{"formula": "pristine Ru(0001)", "case": "surface Ru atom (bonded to 9 Ru, and to S of the adsorbate; level with the adsorbate-free surface's top heavy atom) beside reacted H2S (split into S (on Ru) and 2 × H (on Ru)), coverage 0.99 per nm²", "xc": "r²SCAN ΔSCF on r²SCAN+rVV10 geometries", "remark": "other products may be lower", "BE(Ru 3d5/2) relative to the Fermi edge with single-line experimental calibration [eV]": 279.76, "Ru 3d5/2 core-level shift with respect to the substrate line [eV]": -0.23, "Ru 3d5/2 XPS shift due to initial-state effects, measured from the substrate's own peak [eV]": -0.19, "core-hole screening contribution to the Ru 3d5/2 BE shift relative to the substrate signal [eV]": -0.04}